Compound  Symmetry  Case  Functional  Remark  Distance from As to P (the 2nd nearest P) [Å]  Stretching force constant between As and P (the 2nd nearest P) [eV/Å²]  Distance from As to P (the 3rd to 4th nearest P) [Å]  Stretching force constant between As and P (the 3rd to 4th nearest P) [eV/Å²]
zinc-blende BP  F-43m  interstitial As, charge +1  DFT-HSE06  from a small supercell, whose images affect the defect strongly  2.42  6.9  2.60  3.9